crystal; space group; theory; remark; energy difference ΔE with respect to the R-3m phase [meV/atom]
hcp indium; -; revPBE; doubtful: it includes the strain energy of another functional's geometry; -1.94
ordered PbS₀.₅Se₀.₅; P4/mmm; DFT (r2SCAN); -; 11.48
wurtzite magnesium oxide; P6₃mc; DFT-PBEsol; -; 55.00
ordered InP₀.₅As₀.₅; P-4m2; GFN1-xTB (tight binding); -; 210.5